Simulation summary

Nb8Cu2O21 (110) surface [C2/m, No. 12], outermost layer O, subsurface O and CuNb, from the bulk band edges
functional: HSE06
electron affinity: 4.39 eV

Sr8PtSi2O14 [C2], Al on Si's site
functional: r2SCAN with HSE06 band edges
remark: further charges may be stable
emission width at 300 K (electron capture at charge 0): 0.60 eV

diamond-cubic C, diffusion of interstitial Au, -1 charge state
functional: r2SCAN
migration barrier (in all three dimensions): 7.44 eV

Mn5GeB2 (101) surface [I4/mcm, No. 140], outermost layer Mn, subsurface Mn and B
functional: r2SCAN
work function: 4.06 eV

α-GeTe [R3m], (11-20) surface, ending in half a plane of GeTe over GeTe
functional: r2SCAN+rVV10
outer atoms move out from slab middle (Te): -0.03 Å
outer atoms move out from slab middle (Ge): -0.33 Å

CdCu2SiSeS3 [Cm, No. 8], Al_Si
functional: r2SCAN with HSE06 band edges
transition level above valence band (0/-1): 0.12 eV
transition level below conduction band (0/-1): 1.97 eV

chalcopyrite SnMgSb2, Sn_Sb
functional: HSE06
transition level above valence band (0/-1): 0.43 eV
transition level below conduction band (0/-1): 0.59 eV

Bi2OS2 (101) surface [P4/nmm, No. 129], outermost layer BiS, subsurface O, from the bulk band edges
functional: HSE06
ionization potential: 5.29 eV